Simulation summary

crystal, space group, system, functional, remark, result
CuPbF6, P-1, [001]–[100] shear strain: +2.25%, PBEsol, -, magnetic moment 0.12 μB per atom
Ge5Si11, Pm, -0.5% (001) biaxial strain, PBEsol, -, calculated smallest direct gap 0.421 eV
TiNbRu2, Fm-3m, -, PBE, -, mean Fermi velocity 3.283 10⁵ m/s; shear modulus (Hill average) 66.21 GPa; Young's modulus (Hill average) 180.9 GPa; elastic constant C11 292.6 GPa; elastic constant C12 191.3 GPa; elastic constant C44 79.22 GPa
Fe6PtNi, P4/mmm, "+2% equibiaxial strain in (001), other strain components zero", optB88-vdW, -, calculated band gap 0.00 eV
xenotime YPO4, -, -, LDA, -, lowest optical phonon at the zone centre (negative if imaginary) 98.84 cm⁻¹
Ge3Sn, P-4m2, "ε_[110] = -2.4%, uniaxial", GFN1-xTB (tight binding), -, "energy relative to the unstrained cell 2.776 meV/atom; uniaxial stress, positive in tension -1.370 GPa"
TiWRuCo, P4mm, -, PET-OMat-S (machine-learned potential), without LO-TO splitting, highest zone-center phonon 270 cm⁻¹
Sn2Se3S, R-3m, -, PBEsol, -, formation energy -0.36 eV per atom
Na4BaN2, I41/amd, external pressure of 6 GPa, PET-OMat-S+D3(BJ) (machine-learned potential), -, volume 18.8 Å³ per atom
tetragonal PbTiO3, P4mm, "+2.4% [110] uniaxial strain, lateral dimensions fixed", PBEsol, -, "energy relative to the unstrained cell 5.544 meV/atom; uniaxial stress, positive in tension 6.178 GPa"
NaScHf2O6, I-42m, external pressure of 4 GPa, PBE, -, volume 12.4 Å³ per atom
TiPt2CoSi4, Pm, -1.5% uniaxial strain along [010], MACE-MPA-0 (machine-learned potential), -, volume 14.4 Å³ per atom